Simulation summary

1. amorphous InGaZnO4, O atom (bonded to 1 In and 2 Ga; 3.00 Å from the defect) at an O vacancy holding one H (charge +1; as H on metal; the missing O was bonded to 2 In and 1 Ga; nearest metals Ga at 1.9 Å, In at 2.1 Å, In at 2.7 Å, In at 3.5 Å and In at 3.6 Å): LAK on r2SCAN geometries (remark: such values missed their lab check; a learned potential made the glass) nuclear quadrupole coupling constant C_Q of ¹⁷O 4.29 MHz